Ba₂CeCd₂As₄ (#166) / r2SCAN / formation energy -1.11 eV atom⁻¹
Zr₃NbO₃NS₄ (#4) / r2SCAN / formation energy -2.34 eV atom⁻¹
CdZn₂P₂ (#164) / r2SCAN / formation energy -0.20 eV atom⁻¹
Ni4BeSi (P4/mmm) / r2SCAN / formation energy -0.43 eV atom⁻¹